Q: What does r²SCAN give for an O atom (bonded to 1 In, 2 Ga and 1 Zn; 3.84 Å from the defect) at an O vacancy (charge +2; the missing O was bonded to 1 In, 1 Ga and 1 Zn; nearest metals In at 2.1 Å, Ga at 2.3 Å, Zn at 2.4 Å, In at 3.0 Å and In at 3.4 Å) in amorphous InGaZnO4 (remark: not checked against measurements; a learned potential made the glass; without the cell's charged background, about 0.2 eV higher per unit of positive charge; with the core hole its sign may differ)?
A: The O 1s binding energy shift without final-state effects, relative to the O average in the defect-free film is 0.18 eV and the defect-induced initial-state shift in the O 1s binding energy of the same atom is -0.01 eV.